Calculated properties

According to PET-MAD-S 1.6 (machine-learned potential), a neutral V_Ti center (site 1 of 3) in Ti2Se3 (titanium selenide) [P-31c] (40-site supercell, μ_Ti at the Ti-rich limit) has a ΔEf of 2.8 eV.

According to DFT-PBEsol, a thin film exposing the (100) face of HfPtPd2 intermetallic (~10 Å slab cut parallel to {110} of the tetragonal parent structure, with Ni occupying the outermost Pd sites) has a workfunction of 4.2 eV.

According to DFT-HSE06, a neutral V_Sn center in HfRhSn intermetallic [P-62c] (vs. pure elements, 36 atoms/cell) (remark: doubtful: it includes the strain energy of another functional's geometry) has a ΔEf of 3.2 eV.

According to DFT (LDA), a sheet of Zr3Se4Te2 has a workfunction of 5.3 eV.

According to DFT-r2SCAN, the (10-10) surface of Sc2HfZn6 [P6/mmm] (12.9 Å film) has a mean distance to the closest neighbouring atom of 2.627 Å, a film thickness (nucleus to nucleus) of 10.82 Å and a minimum atomic pair distance r_min of 2.461 Å.

According to r2SCAN+SOC, an Y_Sr center (15-fold site) in Sr3Cu4Al2 intermetallic [C2/m] (substituted fraction x = 1/9) (remark: doubtful: it includes the strain energy of another functional's geometry) has an energy of substitution of -0.4 eV.

At the DFT (LDA) level, a Sr_Ba center (4-fold site) in Ba3YSb3 (barium yttrium antimonide) [C2/c] (substituted fraction x = 1/12) (remark: doubtful: it includes the strain energy of another functional's geometry) shows an energy of substitution of 0.1 eV.

At the DFT (LDA) level, the (001) surface of Ti2NbSi6 [C222] (6.6 Å film) shows a workfunction of 4.1 eV.